DFT results

With hybrid DFT (HSE06), we obtain for Ni12AlSi3 in P4/mmm a volume of 10.5 Å3/atom.

Calculations on Ca1 Ge1 H6 in R-3 with rMS-RPBEl yield a volume of 11.4 Å3/atom.

With PET-OMat-S (machine-learned potential), we obtain for Ag3 Cu4 in I4/mmm a lowest ω<sub>opt</sub>(Γ) (< 0 if imaginary) of 63.66 cm^-1.

With hybrid DFT (HSE06), we obtain for Hf2 V1 in C2/m a volume of 19.6 Å3/atom.